DFT results

amorphous In-Ga-Zn-O (In:Ga:Zn = 3:1:1), 42 In atoms, sample 8, generated by quenching, no defect introduced by LAK on r²SCAN geometries (remark: such values missed their lab check, which had only other elements; a learned potential made the glass) => all-site mean magnitude of C_Q (e²qQ/h) for ¹¹⁵In 190 MHz, mean indium-115 quadrupolar coupling magnitude C_Q for the 21 atoms with 5 oxygen nearest neighbours 199 MHz, mean indium-115 quadrupolar coupling magnitude C_Q for the 19 atoms with 6 oxygen nearest neighbours 188 MHz
a-In-Ga-O (cation ratio In:Ga = 1:1), non-defective by r²SCAN (remark: such values missed their lab check, which had only other elements; a learned potential made the glass) => site-averaged absolute QCC (C_Q) of In-115, mean across 8 quenched structures 215 MHz, mean absolute ¹¹⁵In quadrupolar coupling constant C_Q (minimum of 8 quenched samples) 193 MHz, mean absolute C_Q(¹¹⁵In), max. of 8 quenched samples 228 MHz, 1σ scatter of the mean quadrupole coupling constant magnitude C_Q of ¹¹⁵In over 8 quenched samples 10 MHz
amorphous In-Ga-Zn oxide (In:Ga:Zn = 10:1:1), 60 In atoms, defect-free, quenched sample 5 by LAK on r²SCAN geometries (remark: such values missed their lab check, which had only other elements; a learned potential made the glass) => all-site mean magnitude of C_Q (e²qQ/h) for ¹¹⁵In 195 MHz, mean indium-115 quadrupolar coupling magnitude C_Q for the 31 atoms with 5 oxygen nearest neighbours 209 MHz, mean indium-115 quadrupolar coupling magnitude C_Q for the 29 atoms with 6 oxygen nearest neighbours 181 MHz